compound  symmetry  theory  σ_abs/V for a small spherical nanoparticle in water at λ = 400–700 nm [μm²/μm³]  σ_abs/V for a small spherical nanoparticle in water at λ = 700–1350 nm [μm²/μm³]
ScPd4Zn3  R-3m  r2SCAN meta-GGA  21  6.8
HfFe₄Cu  F-43m  r2SCAN meta-GGA  16  4.0